Simulation summary

| crystal | symmetry | system | method | remark | E_surf [J m-2] |
|---|---|---|---|---|---|
| hexagonal ZrWC2(11-20) surface | P-6m2, #187 | 9.1 Å film | optB88-vdW | doubtful: it includes the strain energy of another functional's geometry | 2.7 |
| tetragonal ordered AlP0.8As0.2(100) surface | I-4, #82 | 8.7 Å film | PBE+D3(BJ) | doubtful: it includes the strain energy of another functional's geometry | 1.7 |
| rock-salt cesium iodide(001) surface | - | 11.7 Å film | r2SCAN+D4 | doubtful: it includes the strain energy of another functional's geometry | 0.1 |
| trigonal ordered In0.5Al0.5As(11-20) surface | P3m1, #156 | 4.1 Å film | r2SCAN | - | 0.5 |
| monoclinic ordered Si1.5Ge0.5C(100) surface | C2, #5 | 15.2 Å film | PBE+D3(BJ) | doubtful: it includes the strain energy of another functional's geometry | 1.3 |
| CuPt-ordered In0.5Al0.5P(11-20) surface | R3m, #160 | 6.0 Å film | MACE-MPA-0+D3(BJ) (machine-learned potential) | - | 0.9 |
| beta-Ag2Te | P21/c | (010) surface, 9.1 Å film | PET-MAD-S 1.6 (machine-learned potential) | - | 0.2 |
| orthorhombic TiPtSi(010) surface | Pnma, #62 | 3.8 Å film | optB88-vdW | doubtful: it includes the strain energy of another functional's geometry | 2.3 |
| tetragonal In2GaSb3(100) surface | I-4m2, #119 | 6.8 Å film | PBEsol | - | 0.5 |
| rock-salt indium nitride(001) surface | - | 9.3 Å film | LDA | doubtful: it includes the strain energy of another functional's geometry | 1.1 |
| MnFePtCo | P4mm | (110) surface, 8.0 Å film | PBEsol | - | 2.3 |
| orthorhombic InGaAlAs3(010) surface | Imm2, #44 | 8.2 Å film | LDA | doubtful: it includes the strain energy of another functional's geometry | 0.8 |
| orthorhombic ordered Sn0.5Ge0.5(100) surface | Fmmm, #69 | 11.0 Å film | PBE | - | 0.4 |
| monoclinic GST(010) surface | Cm, #8 | 9.0 Å film | PBEsol | - | 0.3 |
| scheelite-type RbTcO4 | I41/a | (001) surface, 6.5 Å film | LDA | doubtful: it includes the strain energy of another functional's geometry | 0.2 |
| tetragonal HfZrZn(110) surface | I4mm, #107 | 11.4 Å film | LDA | doubtful: it includes the strain energy of another functional's geometry | 1.9 |
| YAl2N3 | Cmc21 | (110) surface, 10.0 Å film | PBEsol | - | 1.8 |
| tetragonal indium bismuthide(100) surface | P4/nmm, #129 | 14.9 Å film | PET-OMat-S (machine-learned potential) | - | 0.3 |
| matlockite-type BaFCl | P4/nmm | (100) surface, 11.1 Å film | LDA | doubtful: it includes the strain energy of another functional's geometry | 0.5 |
| hexagonal ScZn2Te3H(11-20) surface | P-6m2, #187 | 9.7 Å film | r2SCAN | doubtful: it includes the strain energy of another functional's geometry | 0.1 |
| Ge2STe | Cm | (010) surface, 8.1 Å film | PBE | - | 0.2 |
| tetragonal thallium monoselenide(101) surface | - | 8.1 Å film | PBE | - | 0.3 |
| monoclinic HfNb2C3(100) surface | C2/m, #12 | 14.4 Å film | PBE | - | 3.2 |
| H4NBr phase IV(110) surface | - | 8.4 Å film | PBE+D3(BJ) | doubtful: it includes the strain energy of another functional's geometry | 0.3 |